Task: estimate the r2SCAN on HSE06 geometries result for a strontium substitutional on zirconium neighboring a nitrogen substitutional on oxygen in monoclinic ZrO2 (charge +2, spin 1/2, on the O site with 3 Zr at a mean 2.09 Å, about C1 symmetry, nucleus: Zr with 6 O at 2.07 to 2.20 Å and 1 N at 2.41 Å, 2.41 Å from the atom with the most spin) (remark: the isotropic part is numerically unsure by about 3 MHz; the isotropic part lacks core polarization; in a test radical the isotropic part was over 25% off the all-electron value).
Answer: a_iso(⁹¹Zr) 7.79 MHz